We ran r²SCAN with half a core hole on an O atom (neighbours Ga at 1.91 Å (which has 4 O), Zn at 1.92 Å (4 O), Ga at 1.94 Å (4 O), Zn at 2.43 Å (4 O); 2.71 Å from the defect) at an O vacancy (charge +2; the missing O was bonded to 2 In and 2 Zn; nearest metals In at 2.0 Å, Zn at 2.2 Å, Zn at 2.3 Å, Ga at 3.4 Å and Ga at 3.8 Å) in low-density a-InGaZnO₄ model with ρ = 5.24 g·cm⁻³ (remark: such values missed their lab check; a learned potential made the glass; includes a lasting rearrangement of the glass) and found that its chemical shift of the O K absorption edge onset vs. the same atom with the defect absent is -0.10 eV and its O K-edge absorption centroid shift relative to the same atom without the defect is -0.20 eV.
When an O atom (neighbours Zn at 1.94 Å (which has 4 O), Zn at 1.96 Å (3 O), Zn at 2.16 Å (5 O), In at 2.27 Å (6 O); 2.52 Å from the defect) at an O vacancy (charge +2; the missing O was bonded to 1 In and 3 Zn; nearest metals Zn at 2.1 Å, In at 2.2 Å, Zn at 2.3 Å, Zn at 2.4 Å and In at 3.4 Å) in amorphous indium zinc oxide with an atomic In:Zn ratio of 1:3 is calculated with r²SCAN with half a core hole (remark: such values missed their lab check; a learned potential made the glass; includes a lasting rearrangement of the glass), the chemical shift of the O K absorption edge onset vs. the same atom with the defect absent is -0.02 eV and the O K-edge absorption centroid shift relative to the same atom without the defect is -0.26 eV.
We ran r²SCAN with half a core hole on an O atom (neighbours Zn at 1.91 Å (which has 4 O), Zn at 1.93 Å (4 O), Zn at 2.02 Å (3 O), Zn at 2.14 Å (3 O); 2.83 Å from the defect) at an O vacancy (charge 0; the missing O was bonded to 4 Zn; nearest metals Zn at 1.7 Å, Zn at 1.9 Å, Zn at 1.9 Å, Zn at 3.0 Å and In at 3.4 Å) in In-Ga-Zn oxide (amorphous, 1:1:4 metal atomic ratio) (remark: such values missed their lab check; a learned potential made the glass) and found that its chemical shift of the O K absorption edge onset vs. the same atom with the defect absent is -0.91 eV and its O K-edge absorption centroid shift relative to the same atom without the defect is -0.23 eV.
We ran LAK with a full core hole on r²SCAN geometries on an O atom (neighbours In at 2.10 Å (which has 5 O), In at 2.16 Å (4 O), In at 2.26 Å (6 O), In at 2.45 Å (6 O); 2.27 Å from the defect) at an O vacancy (charge +2; the missing O was bonded to 3 In; nearest metals In at 2.1 Å, In at 2.2 Å, In at 2.3 Å, In at 3.2 Å and In at 3.3 Å) in In-Ga-Zn oxide (amorphous, 3:1:1 metal atomic ratio) (remark: such values missed their lab check; a learned potential made the glass) and found that its chemical shift of the O K absorption edge onset vs. the same atom with the defect absent is -0.53 eV and its O K-edge absorption centroid shift relative to the same atom without the defect is -0.03 eV.
We ran r²SCAN with a full core hole on an O atom (neighbours Ga at 1.92 Å (which has 4 O), Zn at 1.99 Å (4 O), Zn at 2.01 Å (4 O), Zn at 2.07 Å (4 O); 2.55 Å from the defect) at an O vacancy (charge +2; the missing O was bonded to 4 Zn; nearest metals Zn at 2.2 Å, Zn at 2.3 Å, Zn at 2.5 Å, Zn at 2.6 Å and Zn at 2.7 Å) in In-Ga-Zn oxide (amorphous, 1:3:6 metal atomic ratio) (remark: such values missed their lab check; a learned potential made the glass) and found that its chemical shift of the O K absorption edge onset vs. the same atom with the defect absent is -0.37 eV and its O K-edge absorption centroid shift relative to the same atom without the defect is 0.07 eV.
We ran LAK with a full core hole on r²SCAN geometries on an O atom (neighbours Ga at 1.90 Å (which has 3 O), In at 2.07 Å (5 O), In at 2.33 Å (6 O), In at 2.40 Å (5 O); 2.42 Å from the defect) at an O vacancy (charge 0; the missing O was bonded to 2 In and 1 Ga; nearest metals Ga at 1.6 Å, In at 1.8 Å, In at 1.9 Å, In at 3.1 Å and Ga at 3.3 Å) in amorphous In-Ga-Zn oxide (In:Ga:Zn = 4:2:3) (remark: such values missed their lab check; a learned potential made the glass) and found that its chemical shift of the O K absorption edge onset vs. the same atom with the defect absent is -0.52 eV and its O K-edge absorption centroid shift relative to the same atom without the defect is -0.20 eV.
We ran r²SCAN with half a core hole on an O atom (neighbours Ga at 1.86 Å (which has 4 O), Zn at 1.99 Å (4 O), In at 2.17 Å (4 O), Zn at 2.21 Å (5 O); 3.74 Å from the defect) at an O vacancy (charge 0; the missing O was bonded to 2 In and 2 Zn; nearest metals Zn at 1.7 Å, In at 1.8 Å, In at 2.5 Å, Zn at 2.6 Å and Zn at 3.5 Å) in In-Ga-Zn oxide (amorphous, 1:1:2 metal atomic ratio) (remark: such values missed their lab check; a learned potential made the glass) and found that its chemical shift of the O K absorption edge onset vs. the same atom with the defect absent is 0.40 eV and its O K-edge absorption centroid shift relative to the same atom without the defect is -0.05 eV.
When an O atom (neighbours Ga at 1.86 Å (which has 4 O), Zn at 1.98 Å (4 O), In at 2.19 Å (6 O), In at 2.21 Å (5 O); 3.99 Å from the defect) at an O vacancy (charge 0; the missing O was bonded to 3 In and 1 Zn; nearest metals In at 1.7 Å, In at 1.9 Å, Zn at 2.2 Å, In at 2.7 Å and In at 3.5 Å) in In-Ga-Zn oxide (amorphous, 5:1:3 metal atomic ratio) is calculated with r²SCAN with half a core hole (remark: such values missed their lab check; a learned potential made the glass), the chemical shift of the O K absorption edge onset vs. the same atom with the defect absent is 0.23 eV and the O K-edge absorption centroid shift relative to the same atom without the defect is -0.15 eV.
We ran r²SCAN with a full core hole on an O atom (neighbours In at 2.07 Å (which has 4 O), In at 2.13 Å (4 O), In at 2.26 Å (5 O), In at 2.29 Å (5 O); 3.95 Å from the defect) at an O vacancy (charge +2; the missing O was bonded to 4 In; nearest metals In at 2.2 Å, In at 2.3 Å, In at 2.3 Å, In at 2.7 Å and In at 3.6 Å) in amorphous-phase In₂O₃ (remark: such values missed their lab check; a learned potential made the glass; includes a lasting rearrangement of the glass) and found that its chemical shift of the O K absorption edge onset vs. the same atom with the defect absent is 0.05 eV and its O K-edge absorption centroid shift relative to the same atom without the defect is -0.20 eV.
We ran r²SCAN with a full core hole on an O atom (neighbours In at 2.16 Å (which has 6 O), In at 2.19 Å (5 O), In at 2.21 Å (5 O), In at 2.41 Å (6 O); 1.77 Å from the defect) at an O vacancy (charge +2; the missing O was bonded to 3 In; nearest metals In at 1.7 Å, In at 2.3 Å, In at 2.4 Å, In at 3.1 Å and In at 3.3 Å) in amorphous In-Ga-Zn oxide (In:Ga:Zn = 10:1:1) (remark: such values missed their lab check; a learned potential made the glass; includes a lasting rearrangement of the glass) and found that its chemical shift of the O K absorption edge onset vs. the same atom with the defect absent is 0.18 eV and its O K-edge absorption centroid shift relative to the same atom without the defect is -0.01 eV.
When an O atom (of a hydroxyl; neighbours In at 2.12 Å (which has 5 O), In at 2.21 Å (6 O), Zn at 2.36 Å (5 O); H at 0.984 Å; 0.98 Å from the defect) at interstitial H (charge +1; as a hydroxyl; nearest metals Ga at 2.5 Å, In at 2.5 Å, In at 2.5 Å, Zn at 2.7 Å and In at 3.3 Å) in In-Ga-Zn oxide (amorphous, 4:1:1 metal atomic ratio) is calculated with LAK with a full core hole on r²SCAN geometries (remark: such values missed their lab check; a learned potential made the glass), the chemical shift of the O K absorption edge onset vs. the same atom with the defect absent is 2.06 eV and the O K-edge absorption centroid shift relative to the same atom without the defect is 0.99 eV.
When an O atom (neighbours Zn at 1.95 Å (which has 4 O), Zn at 2.03 Å (4 O), Zn at 2.10 Å (4 O), In at 2.12 Å (4 O); 2.12 Å from the defect) at an O vacancy (charge +2; the missing O was bonded to 2 In and 2 Zn; nearest metals Zn at 2.0 Å, Zn at 2.4 Å, In at 2.4 Å, In at 2.7 Å and Zn at 3.0 Å) in amorphous In-Ga-Zn oxide (In:Ga:Zn = 5:1:6) is calculated with r²SCAN with a full core hole (remark: such values missed their lab check; a learned potential made the glass), the chemical shift of the O K absorption edge onset vs. the same atom with the defect absent is -0.04 eV and the O K-edge absorption centroid shift relative to the same atom without the defect is -0.09 eV.
When an O atom (neighbours Ga at 1.87 Å (which has 4 O), Ga at 1.91 Å (4 O), Ga at 1.93 Å (5 O); 2.3 Å from the defect) at an O vacancy (charge +2; the missing O was bonded to 3 Ga; nearest metals Ga at 2.0 Å, Ga at 2.1 Å, Ga at 2.7 Å, Ga at 3.0 Å and Ga at 3.0 Å) in amorphous-phase Ga₂O₃ is calculated with r²SCAN with half a core hole (remark: such values missed their lab check; a learned potential made the glass), the chemical shift of the O K absorption edge onset vs. the same atom with the defect absent is 0.43 eV and the O K-edge absorption centroid shift relative to the same atom without the defect is 0.16 eV.
We ran r²SCAN with a full core hole on an O atom (neighbours Zn at 1.92 Å (which has 4 O), Zn at 2.02 Å (4 O), In at 2.13 Å (6 O), Zn at 2.45 Å (5 O); 2.28 Å from the defect) at an O vacancy (charge 0; the missing O was bonded to 1 In and 3 Zn; nearest metals In at 1.5 Å, Zn at 1.7 Å, Zn at 2.4 Å, Zn at 2.4 Å and In at 3.4 Å) in amorphous indium zinc oxide with an atomic In:Zn ratio of 1:1 (remark: such values missed their lab check; a learned potential made the glass) and found that its chemical shift of the O K absorption edge onset vs. the same atom with the defect absent is 0.06 eV and its O K-edge absorption centroid shift relative to the same atom without the defect is -0.21 eV.
When an O atom (neighbours Zn at 1.93 Å (which has 4 O), In at 2.09 Å (5 O), In at 2.14 Å (6 O); 2.01 Å from the defect) at an O vacancy (charge +2; the missing O was bonded to 2 In and 2 Zn; nearest metals Zn at 1.8 Å, In at 2.3 Å, Zn at 2.9 Å, In at 2.9 Å and Zn at 3.2 Å) in amorphous In-Ga-Zn oxide (In:Ga:Zn = 2:1:2) is calculated with LAK with a full core hole on r²SCAN geometries (remark: such values missed their lab check; a learned potential made the glass), the chemical shift of the O K absorption edge onset vs. the same atom with the defect absent is -0.02 eV and the O K-edge absorption centroid shift relative to the same atom without the defect is -0.20 eV.
We ran r²SCAN with a full core hole on an O atom (neighbours Ga at 1.81 Å (which has 4 O), Ga at 1.83 Å (4 O), In at 2.19 Å (6 O); 1.63 Å from the defect) at an O vacancy (charge +2; the missing O was bonded to 1 In and 3 Ga; nearest metals In at 2.0 Å, Ga at 2.3 Å, Ga at 2.5 Å, Ga at 2.6 Å and Ga at 2.9 Å) in amorphous In-Ga oxide (In:Ga = 1:1) (remark: such values missed their lab check; a learned potential made the glass) and found that its chemical shift of the O K absorption edge onset vs. the same atom with the defect absent is 0.13 eV and its O K-edge absorption centroid shift relative to the same atom without the defect is 0.61 eV.